- gas-phase ion-pair process e⁻ + CoF(NH<sub>2</sub>) → CoF⁺ + NH<sub>2</sub>⁻ + e⁻: PBE0-D3(BJ)//ωB97X-D3(BJ) (remark: not checked against measurements) thermochemical onset at 0 K 11.62 eV
- Ru (0001), bare, reaction Hf(OiPr)4 → Hf(OiPr)3* + OiPr* (Hf(OiPr)4 = tetraisopropoxohafnium) at a full inhibitor layer of butanethiol (bound by BuSH → C4H9S* + ½ H2; 5.7 per nm²), less one molecule per cell,, slab cell with a surface area of 1.57 nm²: optB88-vdW//r2SCAN+rVV10 (remark: not checked against measurements; from a constrained structure, not a true saddle) apparent activation energy relative to the separated reactants 2.82 eV, activation energy E<sub>a</sub> referenced to the adsorbed state 4.19 eV, inhibitor-induced shift in transition-state energy (inhibited minus uninhibited surface, each at its best site) 5.15 eV